Calculated properties

Formula; Symmetry; Functional; Average volume per atom [Å^3/atom]
CrNbRuSe₆; C2/m; r2SCAN+rVV10; 21
Na4WO5; C2/m; r²SCAN; 12
NaCaFe₂Te₄; P2/m; r²SCAN; 27
Cr₂Se₂S; P1̄; r2SCAN+rVV10; 19